Calculated properties

When the ordered Zr0.25Ti0.75N (010) surface in #12 (6.1 Å thick layer) is calculated with DFT-PBEsol, the surface energy is 2.94 J/m^2.

When the ordered W0.25Mo0.75 (100) surface in #12 (4.4 Å thick layer) is calculated with DFT-PBEsol, the surface energy is 3.08 J/m^2.